Task: estimate the DFT-r2SCAN result for an O atom (bonded to 2 In and 2 Zn at 1.97 to 2.31 Å) in amorphous In-Ga-Zn oxide (In:Ga:Zn = 4:2:3) (defect-free, quenched sample 4) (remark: such values missed their lab check; a learned potential made the glass).
Answer: ¹⁷O NMR quadrupolar coupling parameter C_Q 2.72 MHz and electric field gradient asymmetry parameter 0.42

Task: estimate the r²SCAN+rVV10 result for the band of the bend of OH bonded to two Al and Hf (the lower in wavenumber of 2 such; 2 modes per cell) at the reacting site before the step O-HfCl3* + H2O → O-HfCl2(OH)* + HCl (earlier: HfCl4 binds at O-H and loses Cl as HCl) on hydroxylated α-Al2O3(0001), with 15.3 bridging OH per nm² (1.4 nm² cell) (remark: not checked against measurements; less sure, as it couples to atoms that were held).
Answer: out-of-plane IR intensity per cell 8.5 km/mol

Task: estimate the rev-vdW-DF2 result for the band of the in-plane vibration of H bonded to three Co (mixed with the up-and-down vibration of H bonded to three Co; the highest in wavenumber of 4 such; 6 modes per cell) on Co(0001), with a full layer of H in fcc hollows (computational cell 0.8 nm² in area) (remark: not checked against measurements).
Answer: out-of-plane IR intensity per cell 0.0 km/mol

Q: What does DFT-r2SCAN give for a defect pair of a Sn substitutional and a C substitutional (Sn_Ge–C_Ge) in Ge (using measured cell parameters, net charge 0) (remark: such values missed their lab check; one k-point can split like atoms by about 0.3 eV)?
A: The initial-state Ge 2p core-level shift (CLS) in binding energy vs. pristine bulk, mean over 3 atoms 2.6 Å from the defect centre is 0.40 eV, the initial-state Ge 2p core-level shift (CLS) in binding energy vs. pristine bulk, mean over 3 atoms 3.3 Å from the defect centre is -0.10 eV, the initial-state Ge 2p core-level shift (CLS) in binding energy vs. pristine bulk, mean over 5 atoms 4.0 Å from the defect centre is 0.06 eV, the initial-state Ge 2p core-level shift (CLS) in binding energy vs. pristine bulk, mean over 2 atoms 4.3 Å from the defect centre is -0.06 eV and the initial-state Ge 2p core-level shift (CLS) in binding energy vs. pristine bulk, mean over 3 atoms 4.8 Å from the defect centre is 0.00 eV.